Calculated properties

We ran HSE06 on WNb₂Te₆ in C2/m and found that its calculated band gap is 0.00 eV.